[r2SCAN+U] NaYVWO6 (space group No. 4): V/N = 12 Å3/atom